Calculated properties

When cubic Cu2 Ta1 Ti1 in Fm-3m is calculated with DFT-PBE, the volume is 14.9 Å³/atom.

When Fe5Co4Ni in P4/mmm is calculated with MACE-MPA-0 (machine-learned potential), the elastic constant C44 is 137.6 GPa, the Poisson's ratio (Hill average) is 0.298, the longitudinal speed of sound in a polycrystal is 6.284 km/s, the transverse speed of sound in a polycrystal is 3.371 km/s and the elastic Debye temperature is 493.8 K.

We ran DFT-PBEsol on orthorhombic Hf2 N3 Ti1 in Immm ((010) biaxial strain, ε = -1.5%) and found that its calculated band gap is 0.00 eV.

We ran DFT-r2SCAN on hexagonal Al1 C1 Cr1 Nb1 in P-6m2 ((11-20) plane strained biaxially by +2.4%, remaining dimensions unchanged) and found that its density of states within about 0.2 eV of the Fermi level is 0.673 states/eV per atom, its energy relative to the unstrained cell is 19.47 meV/atom and its mean in-plane stress, positive in tension is 9.626 GPa.

When orthorhombic Ba1 Hf1 O6 Pb1 Zr1 in Pmmm is calculated with DFT-PBEsol, the lattice constant a is 4.153 Å, the lattice constant b is 5.870 Å, the lattice constant c is 5.871 Å, the density is 8.240 g/cm³ and the mean distance to the nearest neighbour is 2.247 Å.

When SrNbO2Se in P4/mmm is calculated with AM05, the volume is 17.2 Å³/atom.

We ran DFT-PBE on Ni2SO in P4/mmm (remark: doubtful: it includes the strain energy of another functional's geometry) and found that its formation energy is -0.18 eV/atom.

We ran DFT-PBEsol on monoclinic Al3 Ga1 O6 in Cm (shear strain of +1.2% between the [100] and [010] directions) and found that its mean distance to the nearest neighbour is 1.818 Å, its shortest distance from Al to its first shell of neighbours is 1.777 Å and its longest distance from Al to its first shell of neighbours is 2.023 Å.